{"formula": "clean (111) surface of copper", "case": "surface Cu atom (bonded to 9 Cu, and to Ga of the adsorbate; level with the adsorbate-free surface's top heavy atom; one of 3 alike) beside reacted GaBr3 (split into BrGa (on Cu) and 2 × Br (on Cu)), adsorbate coverage of 1.14 per nm²", "xc": "RPBE ΔSCF on r²SCAN+rVV10 geometries", "remark": "its lab check passed, but had no case like this; other products may be lower", "Cu 2p3/2 core-level binding energy (CLBE, Fermi-level reference, aligned to one measured peak) [eV]": 932.95, "binding energy offset of the copper 2p3/2 photoemission peak from the substrate's own peak [eV]": 0.14}